compound, symmetry, system, theory, remark, result
alpha-Al2O3, "R-3c, rhombohedral", "complex of a Ge-on-Al substitution and a Zr-on-Al substitution, ground-state structure at each charge state q", DD-r2SCAN, not checked against measurements, "relaxation volume ΔV_rel of the -2 charge state, Fermi energy at the valence band edge 28.2 Å3; relaxation volume (charge state -2, electron reservoir at the CBM) 12.1 Å3; ∂E^f/∂ε_biax, (001) plane, tensile ε > 0, q = -2, EF = VBM -1234 meV/%; dE_f/dε (uniaxial stress ∥ [100], tensile ε > 0, q = -2, EF = E_VBM) -435 meV/%"
m-ZrO2, -, "complex of a Ti-on-Zr substitution and F at an interstitial site, ground-state structure at each charge state q", HSE06, not checked against measurements, "relaxation volume ΔV_rel of the -2 charge state, Fermi energy at the valence band edge -0.7 Å3; relaxation volume (charge state -2, electron reservoir at the CBM) 0.5 Å3"
monoclinic HfO2, "P2_1/c, monoclinic", "complex of a Sn-on-Hf substitution and Cu at an interstitial site, ground-state structure at each charge state q", r2SCAN, not checked against measurements, "relaxation volume ΔV_rel of the -1 charge state, Fermi energy at the valence band edge 19.4 Å3; relaxation volume (charge state -1, electron reservoir at the CBM) 18.5 Å3; ∂E^f/∂ε_biax, (001) plane, tensile ε > 0, q = -1, EF = VBM -340 meV/%; dE_f/dε (uniaxial stress ∥ [100], tensile ε > 0, q = -1, EF = E_VBM) -146 meV/%"
cubic Y2O3, "Ia-3, cubic", "complex of a F-on-O substitution and a Ge-on-Y substitution, ground-state structure at each charge state q", r2SCAN, not checked against measurements, "relaxation volume ΔV_rel of the +2 charge state, Fermi energy at the valence band edge -9.0 Å3; relaxation volume (charge state +2, electron reservoir at the CBM) -0.3 Å3; biaxial strain coefficient of the defect formation energy ((001) plane, tensile positive), lowest value over all orientations, charge state +2, Fermi energy at the valence-band edge 59 meV/%; maximum dE_f/dε over defect orientations for biaxial tensile strain in the (001) plane, q = +2, EF at the VBM 95 meV/%; strain derivative of the defect formation energy for uniaxial stress along [110] (tensile strain positive), charge state +2, EF at the VBM, minimum over defect orientations 4 meV/%; maximum strain derivative of the defect formation energy over orientations, uniaxial tension along [110], charge state +2, Fermi level at the VBM 47 meV/%"
sinoite (Si2N2O), -, "complex of a C-on-N substitution and a C-on-N substitution, ground-state structure at each charge state q", r2SCAN, not checked against measurements, Ω_rel at q = 0 9.5 Å3
wurtzite AlN, -, "complex of a Sc-on-Al substitution and the N vacancy, ground-state structure at each charge state q", HSE06, not checked against measurements, "relaxation volume ΔV_rel of the -1 charge state, Fermi energy at the valence band edge 6.1 Å3; relaxation volume (charge state -1, electron reservoir at the CBM) -0.9 Å3; ∂E^f/∂ε_biax, (001) plane, tensile ε > 0, q = -1, EF = VBM -234 meV/%; strain derivative of the defect formation energy for uniaxial stress along [100] (tensile strain positive), charge state -1, EF at the VBM, minimum over defect orientations -112 meV/%; maximum strain derivative of the defect formation energy over orientations, uniaxial tension along [100], charge state -1, Fermi level at the VBM -69 meV/%"
quartz (SiO2), "P3_221, trigonal", "complex of a S-on-O substitution and Cu at an interstitial site, ground-state structure at each charge state q", HSE06, not checked against measurements, "relaxation volume ΔV_rel of the +1 charge state, Fermi energy at the valence band edge 29.0 Å3; relaxation volume (charge state +1, electron reservoir at the CBM) 45.8 Å3; ∂E^f/∂ε_biax, (001) plane, tensile ε > 0, q = +1, EF = VBM -113 meV/%; strain derivative of the defect formation energy for uniaxial stress along [100] (tensile strain positive), charge state +1, EF at the VBM, minimum over defect orientations -58 meV/%; maximum strain derivative of the defect formation energy over orientations, uniaxial tension along [100], charge state +1, Fermi level at the VBM -49 meV/%"
zinc-blende CdTe, F-43m, "vacancy of Cd, in its lowest form at each charge", DD-r2SCAN, not checked against measurements, "Ω_rel at q = 0 -7.7 Å3; lowest (most negative or least positive) strain derivative of the formation energy among defect orientations, (001) biaxial tension, q = 0 -14 meV/%; biaxial strain coefficient of the defect formation energy ((001) plane, tensile positive), highest value over all orientations, charge state 0 68 meV/%; strain derivative of the defect formation energy for uniaxial stress along [110] (tensile strain positive), charge state 0, minimum over defect orientations -7 meV/%; highest slope of formation energy vs. tensile strain among defect orientations, uniaxial stress along [110], charge 0 53 meV/%"
4H-SiC, -, "complex of a C-on-Si antisite and a Mg-on-Si substitution, ground-state structure at each charge state q", DD-r2SCAN, the spin is unsure; not checked against measurements, "Ω_rel at q = 0 2.8 Å3; biaxial strain coefficient of the formation energy, (001) plane, tensile strain positive, charge state q = 0 -122 meV/%; strain derivative of the defect formation energy for uniaxial stress along [100] (tensile strain positive), charge state 0, minimum over defect orientations -112 meV/%; highest slope of formation energy vs. tensile strain among defect orientations, uniaxial stress along [100], charge 0 60 meV/%"
β-Si3N4, -, "complex of an Al-on-Si substitution and a Mg-on-Si substitution, ground-state structure at each charge state q", HSE06, not checked against measurements, Ω_rel at q = 0 11.0 Å3
monoclinic Ga2O3, -, "complex of a Ca-on-Ga substitution and a Cl-on-O substitution, ground-state structure at each charge state q", DD-r2SCAN, not checked against measurements, "relaxation volume ΔV_rel of the +2 charge state, Fermi energy at the valence band edge 19.6 Å3; relaxation volume (charge state +2, electron reservoir at the CBM) 34.0 Å3"
diamond cubic Si, -, "complex of S at a substitutional site and Sn at a substitutional site, ground-state structure at each charge state q", DD-r2SCAN, -, "relaxation volume ΔV_rel of the +2 charge state, Fermi energy at the valence band edge 11.4 Å3; relaxation volume (charge state +2, electron reservoir at the CBM) 6.0 Å3; ∂E^f/∂ε_biax, (001) plane, tensile ε > 0, q = +2, EF = VBM -89 meV/%; strain derivative of the defect formation energy for uniaxial stress along [110] (tensile strain positive), charge state +2, EF at the VBM, minimum over defect orientations -43 meV/%; maximum strain derivative of the defect formation energy over orientations, uniaxial tension along [110], charge state +2, Fermi level at the VBM -40 meV/%"
Re, "P6_3/mmc, hexagonal", "O_{i} migration, highest-energy TS for 3D migration, O neighbors: 4 Re", r2SCAN, "rough, from a coarse k-mesh", Ω_rel 10.1 Å3
zincblende GaAs, -, "complex of a Si-on-Ga substitution and H at an interstitial site, ground-state structure at each charge state q", HSE06, -, "Ω_rel at q = 0 -1.5 Å3; biaxial strain coefficient of the formation energy, (001) plane, tensile strain positive, charge state q = 0 8 meV/%; strain derivative of the defect formation energy for uniaxial stress along [110] (tensile strain positive), charge state 0, minimum over defect orientations 1 meV/%; highest slope of formation energy vs. tensile strain among defect orientations, uniaxial stress along [110], charge 0 6 meV/%"
rutile GeO2, "P4_2/mnm, tetragonal", "vanadium-on-Ge substitution, ground-state structure at each charge state q", r2SCAN, not checked against measurements, "relaxation volume ΔV_rel of the -1 charge state, Fermi energy at the valence band edge 4.4 Å3; relaxation volume (charge state -1, electron reservoir at the CBM) -3.9 Å3"
MgO, Fm-3m, "Ga on Mg's site next to Ga on Mg's site, in its lowest form at each charge", DD-r2SCAN, the pair may not be bound; not checked against measurements, "relaxation volume ΔV_rel of the -2 charge state, Fermi energy at the valence band edge 29.4 Å3; relaxation volume (charge state -2, electron reservoir at the CBM) 8.6 Å3; biaxial strain coefficient of the defect formation energy ((001) plane, tensile positive), lowest value over all orientations, charge state -2, Fermi energy at the valence-band edge -473 meV/%; maximum dE_f/dε over defect orientations for biaxial tensile strain in the (001) plane, q = -2, EF at the VBM -459 meV/%; strain derivative of the defect formation energy for uniaxial stress along [110] (tensile strain positive), charge state -2, EF at the VBM, minimum over defect orientations -273 meV/%; maximum strain derivative of the defect formation energy over orientations, uniaxial tension along [110], charge state -2, Fermi level at the VBM -170 meV/%"
anatase (TiO2), -, "complex of a N-on-O substitution and an Y-on-Ti substitution, ground-state structure at each charge state q", r2SCAN, not checked against measurements, "relaxation volume ΔV_rel of the +1 charge state, Fermi energy at the valence band edge 21.6 Å3; relaxation volume (charge state +1, electron reservoir at the CBM) 21.0 Å3"
CoSi2, "Fm-3m, cubic", "complex of Re at an interstitial site and the Co vacancy, in a hole beside the vacant site", r2SCAN, -, defect relaxation volume (192-site supercell) 10.9 Å3; separation between the defect atom and its nearest Si neighbour 2.36 Å; distance from the Re defect atom to the center of the vacant site 2.46 Å; QTAIM charge of the Re defect atom -0.98 e
wurtzite GaN, "P6_3mc, hexagonal", "complex of a Fe-on-Ga substitution and a S-on-N substitution, ground-state structure at each charge state q", DD-r2SCAN, not checked against measurements, "relaxation volume ΔV_rel of the +1 charge state, Fermi energy at the valence band edge 13.2 Å3; relaxation volume (charge state +1, electron reservoir at the CBM) 19.3 Å3; ∂E^f/∂ε_biax, (001) plane, tensile ε > 0, q = +1, EF = VBM -317 meV/%; dE_f/dε (uniaxial stress ∥ [100], tensile ε > 0, q = +1, EF = E_VBM) -107 meV/%"
cubic Sc2O3, "Ia-3, cubic", "N at an interstitial site, in the lowest-energy configuration along its migration path", r2SCAN, a rival form or path lies close; not checked against measurements, "relaxation volume ΔV_rel of the +3 charge state, Fermi energy at the valence band edge 12.9 Å3; relaxation volume (charge state +3, electron reservoir at the CBM) 16.9 Å3"
HfZrO4, "Pc, monoclinic", "complex of a W-on-Hf substitution and the O vacancy, ordered phase of the alloy, minimum-energy defect configuration at each q", HSE06, not checked against measurements, "relaxation volume ΔV_rel of the +3 charge state, Fermi energy at the valence band edge -1.4 Å3; relaxation volume (charge state +3, electron reservoir at the CBM) 3.8 Å3"
zincblende ZnSe, "F-43m, cubic", "Ge-on-Zn substitution, ground-state structure at each charge state q", r2SCAN, not checked against measurements, "relaxation volume ΔV_rel of the +1 charge state, Fermi energy at the valence band edge 12.4 Å3; relaxation volume (charge state +1, electron reservoir at the CBM) 22.9 Å3; ∂E^f/∂ε_biax, (001) plane, tensile ε > 0, q = +1, EF = VBM -42 meV/%; dE_f/dε (uniaxial stress ∥ [110], tensile ε > 0, q = +1, EF = E_VBM) -21 meV/%"
rutile SnO2, "P4_2/mnm, tetragonal", "Ni-on-Sn substitution, ground-state structure at each charge state q", r2SCAN, not checked against measurements, "Ω_rel at q = 0 -10.2 Å3; biaxial strain coefficient of the formation energy, (001) plane, tensile strain positive, charge state q = 0 138 meV/%; ∂E_form/∂ε for [100] uniaxial loading with free lateral relaxation, tensile strain positive, charge 0 28 meV/%"